Calculated properties

When a defect pair of a carbon atom occupying an oxygen lattice site and a gallium atom occupying a silicon lattice site (C_O–Ga_Si) in α-quartz SiO2 [P3221, #154] (charge -1, spin 1, about C1 symmetry, nucleus: O with 2 Si at 1.61 to 1.62 Å, 2.81 Å from the atom with the most spin) is calculated with HSE06, the isotropic ¹⁷O hyperfine constant A_iso is -9.55 MHz, the anisotropic ¹⁷O hyperfine coupling constant b (A∥ = a + 2b) is -2.51 MHz, the ¹⁷O NQCC is -5.26 MHz, the EFG asymmetry parameter η is 0.26, the Voronoi atomic spin population ρ is 0.035 electrons and the l = 0 projected spin population in the atom's PAW sphere is 0.002 electrons.

When an aluminum atom occupying a hafnium lattice site (Al_Hf) in monoclinic HfO2 (charge 0, spin 1/2, about C1 symmetry, nucleus: O with 3 Hf at 2.04 to 2.17 Å, 2.74 Å from the atom with the most spin) is calculated with r2SCAN on HSE06 geometries (remark: a lower, rearranged state exists; in a test radical the isotropic part was over 25% off the all-electron value), the isotropic ¹⁷O hyperfine constant A_iso is -11.6 MHz and the anisotropic ¹⁷O hyperfine coupling constant b (A∥ = a + 2b) is -9.37 MHz.

When a defect pair of a nitrogen atom occupying an oxygen lattice site and an aluminum vacancy defect (N_O–v_Al) in corundum (Al2O3) (charge -3, spin 1/2, about C1 symmetry, nucleus: O with 4 Al at 1.83 to 1.97 Å, 2.67 Å from the atom with the most spin) is calculated with r2SCAN on HSE06 geometries (remark: in a test radical the isotropic part was over 25% off the all-electron value), the isotropic ¹⁷O hyperfine constant A_iso is -9.47 MHz and the anisotropic ¹⁷O hyperfine coupling constant b (A∥ = a + 2b) is -3.24 MHz.

When a native oxygen interstitial (O_i) in ordered Hf0.5Zr0.5O2 [Pc, #7] (polar orthorhombic phase, Hf and Zr in alternate (001) planes, charge -1, spin 1/2, about C1 symmetry, nucleus: O with 1 Zr at 2.05 Å and 2 Hf at 2.05 to 2.19 Å, 2.37 Å from the atom with the most spin) is calculated with PBEsol on HSE06 geometries (remark: this charge is never the stable one), the isotropic ¹⁷O hyperfine constant A_iso is -3.50 MHz, the anisotropic ¹⁷O hyperfine coupling constant b (A∥ = a + 2b) is -4.02 MHz, the ¹⁷O NQCC is 0.91 MHz and the Voronoi atomic spin population ρ is 0.024 electrons.

When a copper atom occupying a zirconium lattice site (Cu_Zr) in m-ZrO2 (charge -2, spin 1/2, about C1 symmetry, nucleus: O with 1 Cu at 1.94 Å and 2 Zr at 2.01 to 2.11 Å, 1.94 Å from the atom with the most spin) is calculated with PBEsol on HSE06 geometries, the isotropic ¹⁷O hyperfine constant A_iso is -41.5 MHz, the anisotropic ¹⁷O hyperfine coupling constant b (A∥ = a + 2b) is -15.3 MHz, the ¹⁷O NQCC is -2.71 MHz and the Voronoi atomic spin population ρ is 0.096 electrons.

When a defect pair of a silicon atom occupying a zinc lattice site and a zinc vacancy defect (Si_Zn–v_Zn) in wurtzite ZnO (charge +2, spin 1, about Cs symmetry, nucleus: O with 4 Zn at 1.95 to 1.98 Å, 3.03 Å from the atom with the most spin, mean of 2 alike) is calculated with DD-PBE0 on HSE06 geometries, the isotropic ¹⁷O hyperfine constant A_iso is -1.74 MHz, the anisotropic ¹⁷O hyperfine coupling constant b (A∥ = a + 2b) is -2.92 MHz, the ¹⁷O NQCC is -0.62 MHz and the Voronoi atomic spin population ρ is 0.031 electrons.

When a zinc atom occupying a silicon lattice site (Zn_Si) in sinoite (Si2N2O) (charge -1, spin 1/2, about C1 symmetry, nucleus: O with 2 Si at 1.62 to 1.63 Å, 2.71 Å from the atom with the most spin) is calculated with DD-PBE0 on HSE06 geometries, the isotropic ¹⁷O hyperfine constant A_iso is -5.05 MHz, the anisotropic ¹⁷O hyperfine coupling constant b (A∥ = a + 2b) is -4.20 MHz, the ¹⁷O NQCC is -5.45 MHz and the Voronoi atomic spin population ρ is 0.021 electrons.